Calculated properties

GGA-PBEsol run on tetragonal lead titanate (remark: doubtful: it relaxed to a cell whose proportions differ from the given one's by over 8%) finished: mean electron effective mass = 0.80 electron masses
GGA-PBEsol run on CdMgZn2S4 (P3m1) finished: mean electron effective mass = 0.17 electron masses
PBE+D3(BJ) run on WSeS (P-6m2), 4 + 4 superlattice finished: mean electron effective mass = 0.56 electron masses
r²SCAN run on LaYH2O4 (P-1), 2 + 2 superlattice finished: mean electron effective mass = 0.60 electron masses
GGA-PBEsol run on Ag2ScLaO4 (P2/c, monoclinic), 2:2 superlattice finished: mean electron effective mass = 0.67 electron masses
GGA-PBEsol run on zinc-blende aluminum phosphide finished: mean electron effective mass = 0.32 electron masses
GGA-PBEsol run on SnZrSrBaO6 (P4/mmm, tetragonal), 2:2 superlattice finished: mean electron effective mass = 0.34 electron masses
GLLB-SC run on SnSiC2 (P63mc) finished: mean electron effective mass = 0.33 electron masses
GGA-PBEsol run on Mg3AsP (P-3m1, trigonal), 2:2 superlattice (remark: doubtful) finished: mean electron effective mass = 0.32 electron masses
r2SCAN+D3(BJ) run on ordered In0.75Ga0.25Te0.5S0.5 (P3m1, trigonal) finished: mean electron effective mass = 0.15 electron masses
revPBE run on InGaAlAs3 (Pm), 1 + 1 superlattice finished: mean electron effective mass = 0.04 electron masses
r²SCAN run on ordered Al0.5Ga0.5P0.25As0.5Sb0.25 (Amm2, orthorhombic), 1:1 superlattice finished: mean electron effective mass = 0.15 electron masses
optB88-vdW run on ordered PbSnSTe0.5Se0.5 (Pm, monoclinic), 1:1 superlattice (remark: doubtful) finished: mean electron effective mass = 0.29 electron masses
GGA-PBEsol run on anti-Ruddlesden–Popper Ca4As2O finished: mean electron effective mass = 0.25 electron masses
PBE+D3 run on BaO2 (Cmcm) finished: mean electron effective mass = 0.90 electron masses
DFT-LDA run on ordered MoS1.5Se0.5 (P3m1, trigonal) finished: mean electron effective mass = 0.55 electron masses
r2SCAN+D3(BJ) run on B1 silver chloride finished: mean electron effective mass = 0.28 electron masses [expt.: electron mass = 0.431 m_e (polaron mass, cyclotron resonance)]
GGA-PBE run on Zn3LiNaTe4 (P-43m, cubic), 1:1 superlattice finished: mean electron effective mass = 0.10 electron masses
PBE+D3(BJ) run on ordered W0.5Mo0.5STe0.5Se0.5 (P3m1, trigonal), 2:2 superlattice (remark: doubtful: the gap is so narrow that the bands may be inverted) finished: mean electron effective mass = 0.67 electron masses
GGA-PBEsol run on Hg2CdZnMg2Te6 (Pmn21, orthorhombic), 2:2 superlattice finished: mean electron effective mass = 0.06 electron masses
GGA-PBEsol run on Cd2ZnSeSTe (Pmn21), 2 + 2 superlattice finished: mean electron effective mass = 0.06 electron masses
GGA-PBEsol run on AgNaCl2 (P4/nmm, tetragonal), 2:2 superlattice finished: mean electron effective mass = 0.35 electron masses
GGA-PBE run on ordered Al0.5Ga0.5P (P-4m2, tetragonal), 3:3 superlattice finished: mean electron effective mass = 0.36 electron masses
DFT-LDA run on ordered Na0.5Li0.5TaO3 (R3, rhombohedral) (remark: doubtful) finished: mean electron effective mass = 0.87 electron masses